Q: What does PET-OMat-S (machine-learned potential) give for the Mn-Fe compound MnFe₈ (space group I4/mmm) (remark: without LO-TO splitting)?
A: The ω_max(Γ) is 289 1/cm.

Task: estimate the PBEsol result for Ba3Ag5 (space group Cmcm) (remark: without LO-TO splitting).
Answer: ω_max(Γ) 126 1/cm

Task: estimate the PBEsol result for the Au-Cu-In compound Au₈CuIn₂ (space group Immm) (remark: without LO-TO splitting).
Answer: ω_max(Γ) 158 1/cm

Task: estimate the EAM (force field) result for AgCuAl3 (space group P-3m1) (remark: without LO-TO splitting).
Answer: ω_max(Γ) 289 1/cm

Q: What does PET-MAD-S 1.6 (machine-learned potential) give for the Zn-Sn-Bi compound ZnSn₂Bi (space group R3m) (remark: without LO-TO splitting)?
A: The ω_max(Γ) is 147 1/cm.

Task: estimate the SevenNet-0 (machine-learned potential) result for ordered Ti₂In₀.₅Ga₀.₅ (space group C2/m) (remark: doubtful: it relaxed to a cell whose proportions differ from the given one's by over 8%; without LO-TO splitting).
Answer: ω_max(Γ) 225 1/cm

Task: estimate the PBEsol result for Au5Cu3 (space group P4/mmm) (remark: without LO-TO splitting).
Answer: ω_max(Γ) 202 1/cm

Q: What does MACE-MPA-0 (machine-learned potential) give for Sr2GaSbP (space group P21/m) (remark: without LO-TO splitting)?
A: The ω_max(Γ) is 323 1/cm.

Task: estimate the PET-OMat-S (machine-learned potential) result for the Sr-Au-Ag-Al compound SrAu₂AgAl₂ (space group P-3m1) (remark: without LO-TO splitting).
Answer: ω_max(Γ) 256 1/cm

Q: What does PBEsol give for zirconium tin sulfide (ZrSnS₄) (space group Imma) (remark: without LO-TO splitting)?
A: The ω_max(Γ) is 327 1/cm.

Q: What does MACE-MPA-0 (machine-learned potential) give for nickel zinc germanide (Ni₂Zn₂Ge) (space group P-3m1) (remark: without LO-TO splitting)?
A: The ω_max(Γ) is 239 1/cm.

Task: estimate the PET-OMat-S (machine-learned potential) result for zirconium palladium arsenide (ZrPd₇As₂) (space group I4/mmm) (remark: without LO-TO splitting).
Answer: ω_max(Γ) 204 1/cm

Q: What does PET-MAD-S 1.6 (machine-learned potential) give for the Mg-La-Pt-Al compound MgLa₂Pt₂Al₃ (space group Cm) (remark: without LO-TO splitting)?
A: The ω_max(Γ) is 310 1/cm.

Task: estimate the PBEsol result for the Hf-In compound HfIn₂ (space group Cmmm) (remark: without LO-TO splitting).
Answer: ω_max(Γ) 171 1/cm

Task: estimate the PBEsol result for Sc4Bi2O (space group I4/mmm) (remark: without LO-TO splitting).
Answer: ω_max(Γ) 474 1/cm

Task: estimate the PBEsol result for ordered ZnGa₁.₅Al₁.₅ (space group Immm) (remark: without LO-TO splitting).
Answer: ω_max(Γ) 249 1/cm

Q: What does MACE-MPA-0 (machine-learned potential) give for CaPdSeO6 (space group P312) (remark: without LO-TO splitting)?
A: The ω_max(Γ) is 617 1/cm.

Q: What does Stillinger-Weber (force field) give for Cd₄HgSe₂Te₃ (space group R3m) (remark: without LO-TO splitting)?
A: The ω_max(Γ) is 239 1/cm.

Task: estimate the PET-OMat-S (machine-learned potential) result for strontium gallium aluminum selenide (SrGaAlSe₄) (space group P4/nbm) (remark: without LO-TO splitting).
Answer: ω_max(Γ) 384 1/cm

Q: What does EAM (force field) give for the Co-Pd-Ni compound CoPdNi₂ (space group I-4m2) (remark: without LO-TO splitting)?
A: The ω_max(Γ) is 279 1/cm.

Task: estimate the PET-OMat-S (machine-learned potential) result for the Fe-Ni compound Fe₈Ni (space group I4/mmm) (remark: without LO-TO splitting).
Answer: ω_max(Γ) 287 1/cm

Q: What does MACE-MPA-0 (machine-learned potential) give for barium lanthanum silver sulfide (BaLaAgS₃) (space group P2₁/m) (remark: without LO-TO splitting)?
A: The ω_max(Γ) is 269 1/cm.

Task: estimate the PBEsol result for MgCu₂SiS₄ (space group I-42m) (remark: without LO-TO splitting).
Answer: ω_max(Γ) 499 1/cm

Q: What does r2SCAN give for Bi₃SbTe₆ (space group P2₁/m) (remark: without LO-TO splitting)?
A: The ω_max(Γ) is 167 1/cm.